First-principles data

crystal; method; remark; shortest bond from adsorbate Al to surface Al [Å]; shortest bond from adsorbate Al to surface Zr [Å]; shortest bond from adsorbate N to surface Al [Å]; longest Al-C bond length within the adsorbate [Å]; longest C-C bond length within the adsorbate [Å]; Al-N bond length within the adsorbate [Å]
Al(CH3CH(CH2)CH3)2(N(CH3)2) adsorbed on Al-terminated D023-ZrAl3(110); rev-vdW-DF2; some starts fell apart, so it may be short-lived; 2.87; 3.43; 1.99; 2.02; 1.54; 2.01